Crystal & Symmetry & Case & lab value & Functional & Remark & Result \\
\hline
Mg12TiV5O18 & C2/m & - & - & r²SCAN+U & the magnetic order is undecided & maximum magnetic moment on an individual atom 2.19 Bohr magnetons; spontaneous magnetization 0.03 T; lowest energy among non-FM spin configurations, referenced to FM -135 meV per magnetic atom \\
β-Y$_{2}$Si$_{2}$O$_{7}$ & C2/m & - & - & an optimally tuned hybrid (PBE-based) & - & tuned short-range Hartree–Fock exchange fraction 33.1 %; mean-square spread of the Wannier orbital chosen for optimal tuning 0.95 Å² \\
CuZnGaSi$_{3}$S$_{3}$ & C2/m & - & - & HSE06 & - & computed smallest direct gap 0.49 eV \\
Ba$_{2}$Pt$_{3}$Ag$_{8}$Cd$_{6}$(10$\bar{1}$1) surface & R$\bar{3}$m & - & - & RPBE & on (10−11), C next to Pt, O to Ba and Cd & RPBE energy barrier for dissociative chemisorption of CO$_{2}$(g) 0.63 eV; transition-state energy E$_{TS}$ for dissociative adsorption of CO$_{2}$ with the RPBE functional 0.63 eV \\
Na$_{3}$CdOF$_{3}$ & P4/mmm & - & - & r²SCAN+rVV10 & - & net magnetization 0.0 μB per atom \\
SnIr$_{2}$Te$_{2}$S & P2$_{1}$ & - & - & r²SCAN+rVV10 & - & net magnetization 0.0 μB per atom \\
ordered HfSb$_{0.5}$As$_{0.5}$ & P6$_{3}$/mmc & temperature: 1800 & - & PET-MAD, by classical dynamics at 300 K & - & linear expansion coefficient α at 300 K from uMLIP molecular dynamics 10.2 ppm/K \\
ScAlO$_{3}$ & R3c & - & - & a fit to the RPA's screening (on r²SCAN's bands) & - & range-separation parameter 1.49 Å⁻¹ \\
ordered W$_{0.875}$Mo$_{0.125}$(110) surface & Im$\bar{3}$m & - & - & r2SCAN & - & surface energy 3.5 J m⁻² \\
InZr2N2 & R3m & - & - & r2SCAN & - & modulus of elasticity in shear 70 GPa; Young's modulus E 180 GPa \\
SmCoGe$_{2}$(131) surface & Cmcm & NM calculation & - & r2SCAN & - & surface energy 1.2 J m⁻² \\
BaMgBeTe$_{3}$ & Cmcm & - & - & r2SCAN & - & average volume per atom 30 Å^3/atom \\
LiZn5Ti12O30 & Cm & - & - & r2SCAN & - & average volume per atom 11 Å^3/atom \\
HfMnCo$_{4}$ & F$\bar{4}$3m & - & - & r2SCAN & - & average volume per atom 13 Å^3/atom \\
BaSiSe$_{2}$S & Pnma & - & - & r2SCAN & - & D$_{calc}$ 4.31 g cm⁻³; signed distance to the hull of all other phases (positive above) 64 meV/atom; cohesive energy of the solid 4.31 eV/atom \\
CsNi$_{10}$Sn$_{2}$Te$_{4}$ & P4/mmm & - & - & r²SCAN+rVV10 & - & weighted surface energy γ̄ (Wulff shape) 0.56 J m⁻²; proportion of the equilibrium particle surface occupied by the dominant facet type 59 %; flatness of the Wulff polyhedron 3.1; elongation of the Wulff shape 1; sphericity Ψ of the equilibrium particle shape 0.76; 5 nm particle formation energy -0.181 eV/atom \\
Ga$_{6}$SnO$_{10}$F$_{2}$ & Cm & - & - & G0W0@r²SCAN (with r²SCAN's spin-orbit coupling added) & - & minimum vertical band gap from one-shot GW with spin-orbit coupling 4.65 eV; computed G0W0+SOC direct–fundamental gap difference 0.04 eV \\
AlV2O2(BO3) & Pbam & - & - & r²SCAN+U & - & bulk modulus K 189 GPa \\
La$_{3}$TaO$_{7}$ & Pnma & - & - & HSE06 & - & net magnetization 0.0 μB per atom \\
Mg$_{3}$MoO$_{4}$(SO$_{4}$)$_{2}$ & I4$_{1}$/amd & - & - & r2SCAN & - & E$_{f}$ -2.1 eV/atom \\
K2VSbSeS4 & Pnma & (011) surface, slab: large & - & the study of adsorption in HSE06+D4 (starting from r²SCAN+rVV10's structures) & - & E$_{ads}$(H) from HSE06+D4 -0.15 eV \\
ReCo$_{8}$ & I4/mmm & - & - & r2SCAN & - & D$_{calc}$ 10.73 g cm⁻³; signed distance to the hull of all other phases (positive above) 146 meV/atom; cohesive energy of the solid 4.90 eV/atom; DOS at the Fermi level 0.80 per eV per atom \\
epsilon-Ag$_{3}$Sn(001) surface & Pmmn & - & - & the study of adsorption in BEEF-vdW (on RPBE's structures) & - & BEEF-vdW ensemble uncertainty in the S adsorption energy 0.13 eV \\
ZrO2 & R-3 & - & ZrO2 (phase not stated): formation enthalpy = -258.2 kcal/mol (298 K) & r2SCAN & - & E$_{f}$ -3.6 eV/atom \\